Computed values

| Compound | System | Functional | Remark | Quadrupole coupling C_Q of ¹⁷O [MHz] | Field-gradient asymmetry η |
|---|---|---|---|---|---|
| InGaZnO<sub>4</sub> quenched into the amorphous state at 3 K ps⁻¹ | O atom (bonded to 3 In; 1.77 Å from the defect) at interstitial H (charge -1; as a hydroxyl; nearest metals Ga at 2.4 Å, In at 2.5 Å, In at 2.8 Å, In at 3.2 Å and Zn at 3.3 Å) | r2SCAN | such values missed their lab check; a learned potential made the glass; it may ionize in a larger cell; metals trap two of the electrons, and in HSE06 such forms are almost never as stable as charge +1; includes a lasting rearrangement of the glass; the sign means little, as η is near 1 | 4.30 | 0.96 |